{"compound": "oxygen interstitial (O_i) in a-In-Ga-Zn-O with In:Ga:Zn = 2:1:1", "system": "site whose relaxed geometry at charge 0 is a peroxide anion, cation neighbors In at 2.12 and 2.22 Å for one O, Zn at 2.01 Å and In at 2.16 Å for its partner", "method": "HSE", "remark": "a learned potential made the glass; not checked against measurements, and a related check on crystals missed; a single hole may be bound too weakly; one site in one model", "charge-state transition level (−1/0) under the CBM [eV]": -0.07, "charge-state transition level (−2/−1) under the CBM [eV]": 0.75, "charge-state transition level (−2/−1) referenced to the VBM [eV]": 1.50}
{"compound": "amorphous oxide of Ga and Zn in the atomic ratio 1:1", "system": "Zn atom (bonded to 4 O; 3.30 Å from the defect) at an O vacancy holding two H (charge 0; as two H on metals; the missing O was bonded to 2 Ga and 1 Zn; nearest metals Ga at 1.7 Å, Ga at 2.0 Å, Zn at 2.4 Å, Zn at 3.0 Å and Zn at 3.3 Å)", "method": "HSE06 on r2SCAN geometries", "remark": "such values missed their lab check; a learned potential made the glass", "⁶⁷Zn quadrupolar coupling constant C_Q [MHz]": -18.9}
{"compound": "α-quartz SiO2(10-10) surface with 7.6 vicinal Si-OH groups per nm²", "system": "etch step (*O)SiF3 + HF(g) + HF(g) → *OH + HF(g) + SiF4(g) (HF breaking the last Si-O back bond, with a second HF as the proton's relay; once the site has reacted with 2 HF), 1.31 nm² slab model", "method": "HSE06-D3(BJ)//r2SCAN+rVV10 with a CCSD(T) cluster correction", "remark": "r2SCAN+rVV10 missed its lab check on barriers; a higher saddle may lie on the way; the saddle covers only a later part of the step; the saddle covers only part of the step", "Ea,rev (from adsorbed products) [eV]": 1.43}
{"compound": "amorphous HfO2 with 6.7 OH per nm²", "system": "band of the symmetric Mo-O stretch of O bonded to Hf and Mo (mixed with the bend of OH bonded to two Hf; 2 modes per cell) at the reacting site after the step O-H* + MoO2Cl2 → O-MoO2Cl* + HCl, 1.2 nm² cell", "method": "rev-vdW-DF2", "remark": "not checked against measurements; one small patch, and a learned potential made the glass; the product may have lower forms", "infrared intensity per cell for polarization perpendicular to the surface [km/mol]": 110}
{"compound": "vapor-phase ligand metathesis of WBr5 with TiCl4 giving WBr4Cl and TiBrCl3", "method": "PW6B95-D3(BJ)//ωB97X-D3(BJ)", "remark": "not checked against measurements; strong spin-orbit coupling is left out", "ΔH of reaction at 298 K [kJ mol⁻¹]": 0.8}
{"compound": "molybdenum", "space_group": "Im-3m", "system": "Mn-O pair (Mn on Mo's site and interstitial O), supercell with 108 lattice sites", "method": "r²SCAN", "remark": "not checked against measurements; the functionals find different magnetic states; this functional magnetizes the host in some of these cells, perhaps spuriously", "maximum binding energy among the configurations examined (attraction positive) [eV]": 0.867}
{"compound": "antiferrodistortive strontium titanium trioxide", "system": "Co dopant on a Ti site (CoTi), spin state with total moment 1 μB for defect charge 0 and 2 μB for defect charge -1, metastable form of the defect at charge -1", "method": "r²SCAN", "remark": "the spin is unsure; a lower electronic state was found; depends on the cell's size; may include a distortion of the host itself; such energies were too low in their lab check", "vertical optical emission energy, conduction band to defect, charge 0 before capture [eV]": 0.17, "Franck-Condon photoionization energy for electron release from charge -1 [eV]": 2.05, "vertical PL energy, valence band hole captured by the defect at q = -1 [eV]": 0.25, "optical ionization energy (vertical) for hole detrapping from charge 0 [eV]": 2.13}
{"compound": "titanium(IV) carbide", "space_group": "Fm-3m", "system": "Sb hopping between interstitial positions", "method": "PBEsol on r2SCAN geometries", "remark": "not checked against measurements", "migration energy for three-dimensional diffusion [eV]": 5.23, "formation energy of the highest transition state for Sb migration, referenced to bulk Sb [eV]": 14.27, "ΔE (true interstitial − most stable form, on a host atom's site) [eV]": 4.22, "activation energy for migration as a true interstitial, with no stop on a host atom's site [eV]": 1.01}
{"compound": "cubic diamond (carbon)", "system": "Be–vacancy pair (VC–BeC), charge -1, spin 1/2, about Cs symmetry, nucleus: C with 3 C at 1.50 to 1.53 Å and 1 Be at 1.81 Å, 2.97 Å from the atom with the most spin, mean of 2 alike", "method": "r2SCAN on HSE06 geometries", "site spin magnetisation (Voronoi-cell integration) [electrons]": -0.028}
{"compound": "amorphous Al2O3 with 7.2 OH per nm²", "system": "N atom (bonded to 2 C and Zr) of intact adsorbed ZrCp(NMe2)3, coverage 0.45 per nm²", "method": "HSE06 ΔSCF on r2SCAN+rVV10 geometries", "remark": "its lab check passed, but had no case like this; one small patch, and a learned potential made the glass; the surface is metastable, as it has a lower form; at best metastable, as a reacted form is lower; a bond of the surface opens", "N 1s BE (vs. E_vac of the adsorbate-free surface, one-point calibration to experiment) [eV]": 403.47}
{"compound": "regular Ge-Ge bond near the nitrided GeO2/Ge(001) interface", "system": "Ge side of interface 2, d = 1.1 Å", "method": "HSE", "remark": "one site in one model; a metastable level; its rebonding leaves an atom further out short of a bond; this method missed its lab check", "energy of the +2/+1 charge transition level above the valence-band maximum of germanium [eV]": 0.11}
{"compound": "B4 zinc monoxide", "system": "Pb dopant on a Zn site (PbZn), total magnetization (μB): 1 for q = +1, 0 for q = 0", "method": "HSE06 + one-dimensional multiphonon theory", "remark": "other routes probably dominate; depends on where the coupling is taken; such values missed their lab check badly, and real capture can be far faster", "direct MPE hole capture cross section at 300 K (initial charge 0) [cm²]": 1.8e-19, "direct MPE hole capture cross section at 150 K (initial charge 0) [cm²]": 8.7e-20, "direct MPE hole capture cross section at 450 K (initial charge 0) [cm²]": 3.7e-19, "nonradiative hole capture coefficient at 300 K, direct multiphonon emission, for a centre initially in charge state 0 [cm³/s]": 1.6e-12, "Ea of the hole-capture cross-section σp(T) around 300 K (initial charge state q = 0) [eV]": 0.04}